Simulation summary

compound; functional; remark; adsorption free energy in the harmonic approximation at 200 °C and 10 Pa [eV]; adsorption free energy in the harmonic approximation at 300 °C and 10 Pa [eV]; adsorption free energy in the harmonic approximation at 400 °C and 10 Pa [eV]
MoOBr3 on Mo(321); r²SCAN+rVV10//rev-vdW-DF2; "the same calculation in rev-vdW-DF2 missed its lab check on binding energies; some starts fell apart, so it may be short-lived"; -5.85; -5.55; -5.24